CuFr2S4Ta (#70) was studied in r²SCAN+rVV10, where its mean Bader charge on francium atoms equals 0.84 e, its mean Bader charge on copper atoms equals 0.46 e, its mean Bader charge on tantalum atoms equals 2.00 e and its mean Bader charge on sulfur atoms equals -1.04 e.

Ga2NiZn (#63) was studied in r²SCAN, where its mean Bader charge on nickel atoms equals -0.56 e, its mean Bader charge on zinc atoms equals 0.27 e and its mean Bader charge on gallium atoms equals 0.15 e.

Within r²SCAN+U, GaWMoO6 (Pc) is found to have a mean Bader charge on gallium atoms of 2.04 e, a mean Bader charge on tungsten atoms of 2.91 e, a mean Bader charge on molybdenum atoms of 2.42 e and a mean Bader charge on oxygen atoms of -1.23 e.

Al3Hf3Ti2 (#193) was studied in r²SCAN, where its mean Bader charge on hafnium atoms equals 0.84 e, its mean Bader charge on titanium atoms equals 0.88 e and its mean Bader charge on aluminum atoms equals -1.43 e.

Ga6InSn (#38) was studied in r²SCAN, where its mean Bader charge on indium atoms equals 0.24 e, its mean Bader charge on gallium atoms equals -0.06 e and its mean Bader charge on tin atoms equals 0.12 e.

Within r²SCAN, In2Pt2Sr (#139) is found to have a mean Bader charge on strontium atoms of 1.46 e, a mean Bader charge on platinum atoms of -1.26 e and a mean Bader charge on indium atoms of 0.53 e.

Within r²SCAN, K2PaF6 (P-62m) is found to have a mean Bader charge on potassium atoms of 0.90 e, a mean Bader charge on protactinium atoms of 2.95 e and a mean Bader charge on fluorine atoms of -0.79 e.

Within r²SCAN, Ag2AuPd (#123) is found to have a mean Bader charge on palladium atoms of -0.10 e, a mean Bader charge on silver atoms of 0.18 e and a mean Bader charge on gold atoms of -0.27 e.

Co4Ge2Sn4Y (#121) was studied in r²SCAN, where its mean Bader charge on yttrium atoms equals 1.66 e, its mean Bader charge on cobalt atoms equals -0.44 e, its mean Bader charge on tin atoms equals 0.13 e and its mean Bader charge on germanium atoms equals -0.21 e.

Within r²SCAN+rVV10, C9H25NOPbSi2 (#2) is found to have a mean Bader charge on nitrogen atoms of -2.16 e, a mean Bader charge on hydrogen atoms of 0.01 e, a mean Bader charge on lead atoms of 1.26 e, a mean Bader charge on silicon atoms of 3.00 e, a mean Bader charge on carbon atoms of -0.46 e and a mean Bader charge on oxygen atoms of -1.18 e.

Within r²SCAN, S4Ta3 (#12) is found to have a mean Bader charge on tantalum atoms of 1.52 e and a mean Bader charge on sulfur atoms of -1.14 e.

Ga4LaPt2Rh (#166) was studied in r²SCAN, where its mean Bader charge on lanthanum atoms equals 1.53 e, its mean Bader charge on rhodium atoms equals -0.55 e, its mean Bader charge on platinum atoms equals -1.24 e and its mean Bader charge on gallium atoms equals 0.38 e.